Calculated properties

crystal, symmetry, theory, volume [Å³/atom]
WFeP2, "P63/mmc, #194", PET-OMat-S (machine-learned potential), 13.3